Computed values

When substitutional carbon on the aluminum site neighboring an oxygen vacancy defect in α-Al2O3 (charge 0, spin 1/2, about C1 symmetry, nucleus: Al with 5 O at 1.85 to 2.00 Å and 1 C at 2.23 Å, 2.23 Å from the atom with the most spin) is calculated with DD-PBE0 on HSE06 geometries (remark: this charge is never the stable one; the isotropic part lacks core polarization), the ²⁷Al Fermi contact coupling A_iso is 73.3 MHz and the ²⁷Al anisotropic hyperfine constant b (A∥ = a + 2b) is 7.33 MHz.
When antisite aluminum on the nitrogen sublattice in AlN (charge -1, spin 1/2, about Cs symmetry, nucleus: Al with 4 Al at 2.25 to 2.27 Å, part of the defect and with the most spin) is calculated with HSE06 (remark: the isotropic part lacks core polarization), the ²⁷Al Fermi contact coupling A_iso is 7.96 MHz and the ²⁷Al anisotropic hyperfine constant b (A∥ = a + 2b) is 60.5 MHz.